DFT results

At the DFT-r2SCAN level, Zr-for-Ni substitution at the Σ9 (221)[1-10] STGB of CsCl-type NiAl (solute at the Ni site with the most free volume, 1 atom per 0.74 nm²) (remark: not checked against measurements; the solute has traded sites with a host atom; the solute relaxes over 1 Å off that site) shows a segregation energy from a substitutional site in bulk NiAl (negative if bound) of -1.97 eV.